1. lanthanum scandium titanium sulfide (LaSc3TiS8) [R-3m]: a learned potential, quasi-harmonic to first order, on a structure that the potential relaxed and DFT didn't thermal expansion along c at 300 K by a learned potential 10.5 10⁻⁶/K